Computed values

rev-vdW-DF2 gives the (100) HfPtPd₂ surface in No. 139 (7.9 Å film) a work function Φ of 4.64 eV. r2SCAN meta-GGA gives the (001) Sc₅TiIn₆ surface in No. 71 (19.9 Å film) a work function Φ of 3.84 eV. DFT (PBEsol) predicts that the (101) CaHf₄Zn₅ surface in No. 123 (13.0 Å film) has a work function Φ of 3.86 eV. r2SCAN meta-GGA predicts that the (311) L12 CrPt₃ surface in No. 221 (7.0 Å film) has a work function Φ of 5.16 eV. HSE06 hybrid DFT predicts that the (010) surface of Y2CuAl3 in Cm (6.6 Å film) has a work function Φ of 3.91 eV. DFT-LDA predicts that a slab cut parallel to the (100) plane of Ta₅Ga₃ (about 10 Å thick, with In for the outermost Ga) has a work function Φ of 4.30 eV. N12 gives a slab cut parallel to the (10-10) plane of CaPtAl (about 12 Å thick (on the ordered crystal's own axes), with Sr for the outermost Ca) a work function Φ of 1.92 eV. r²SCAN+D3(BJ) gives an ultrathin sheet of niobium(IV) telluride (NbTe₂) in No. 194 (3 layers) a work function Φ of 4.72 eV. r2SCAN meta-GGA predicts that the (110) Ti₃W₂Zn surface in No. 123 (9.0 Å film) has a work function Φ of 4.72 eV. r2SCAN meta-GGA predicts that the (10-10) CaPd₄Ga₂Al surface in No. 166 (5.0 Å film) has a work function Φ of 3.93 eV. mBEEF gives the (10-10) BaPd₂Ga surface in No. 194 (3.8 Å film) a work function Φ of 2.69 eV. r²SCAN+D3(BJ) predicts that an ultrathin sheet of FeTaTe₃ in No. 11 (2 layers) has a work function Φ of 4.87 eV. HSE06 hybrid DFT predicts that the (001) La₂NiAgZn surface in No. 11 (6.9 Å film) has a work function Φ of 2.82 eV. DFT (PBEsol) predicts that the (100) ScSbTe surface in No. 62 (15.0 Å film) has a work function Φ of 4.72 eV. HSE06 hybrid DFT predicts that the (001) Sn₅As₄P surface in No. 139 (14.2 Å film) (remark: doubtful) has a work function Φ of 4.21 eV. DFT (PBEsol) predicts that the (110) MoNiAu₂ surface in No. 99 (5.8 Å film) has a work function Φ of 4.92 eV. r2SCAN meta-GGA gives a slab cut parallel to the (110) plane of NiAu₂Zn (about 8 Å thick, with Ag for the outermost Au) a work function Φ of 4.51 eV. DFT (PBEsol) gives the (110) surface of WFePt2 in P4/mmm (7.7 Å film) a work function Φ of 5.02 eV. SG4 gives the (10-10) surface of Y2Zn6Ge3 in P-62m (19.4 Å film) a work function Φ of 3.67 eV. PBEsol+SOC gives a slab cut parallel to the (110) plane of RhPt₄ (about 9 Å thick ({210} on the underlying cubic axes)) a work function Φ of 5.35 eV. HSE06 hybrid DFT predicts that the (101) Ca₄Ga₂N surface in No. 141 (9.3 Å film) has a work function Φ of 2.30 eV. DFT (PBEsol) predicts that the (11-20) Co₂Cu₃Al₂ surface in No. 160 (6.5 Å film) has a work function Φ of 4.41 eV. DFT (PBEsol) gives a N dopant on a S site (N_S) in a sheet of germanium(II) sulfide (GeS) (3.7% N) (remark: doubtful: a missing or small moment may come from starting with too little spin, or none) a work function Φ of 5.92 eV. DFT (PBEsol) gives a slab cut parallel to the (110) plane of ZrPd₂In (about 9 Å thick, with Cd for the outermost In) a work function Φ of 4.11 eV. r²SCAN+D3(BJ)-ATM gives the (100) V₇Mo₂ surface in No. 12 (13.5 Å film) a work function Φ of 3.81 eV. DFT (PBEsol) gives the (100) LaPdGaAl₂ surface in No. 44 (8.6 Å film) a work function Φ of 3.92 eV. rev-vdW-DF2 predicts that a slab cut parallel to the (110) plane of TiNbMnRu (about 9 Å thick, with Re for the outermost Mn) has a work function Φ of 4.91 eV. DFT-LDA predicts that the (110) alpha-CV₂ surface (3.5 Å film) has a work function Φ of 3.95 eV. DFT (PBEsol) predicts that the (10-10) Sc₂AuAl₃ surface in No. 194 (9.3 Å film) has a work function Φ of 3.62 eV. r2SCAN meta-GGA gives the (110) ScZrRuIr surface in No. 216 (6.8 Å film) a work function Φ of 4.28 eV. HSE06 hybrid DFT predicts that the (10-10) Sc₂CoAl₃ surface in No. 194 (9.1 Å film) has a work function Φ of 3.57 eV. r2SCAN meta-GGA gives the (010) TiNiAl₆ surface in No. 12 (5.9 Å film) a work function Φ of 4.39 eV.